First-principles data

Task: estimate the r²SCAN result for a Zn atom (bonded to 4 O; 2.48 Å from the defect) at interstitial H (charge +1; as a hydroxyl; nearest metals Zn at 2.5 Å, Zn at 2.5 Å, In at 2.8 Å, In at 2.8 Å and Ga at 2.9 Å) in low-density amorphous InGaZnO4 (5.24 g/cm³) (remark: not checked against measurements; a learned potential made the glass; includes a lasting rearrangement of the glass; without the cell's charged background, about 0.2 eV higher per unit of positive charge; with the core hole its sign may differ).
Answer: Zn 1s BE shift (initial state only) vs. mean Zn BE of the defect-free film 0.52 eV and initial-state ΔBE(Zn 1s) vs. the same atom without the defect -0.07 eV